DFT results

With GGA-PBE, we obtain for Ga3AlAsN3 (Pm) (remark: doubtful: it includes the strain energy of another functional's geometry) an energy of mixing from Ga3AlN4 and Ga3AlAs4 in the Pm structure of 271.0 meV/atom.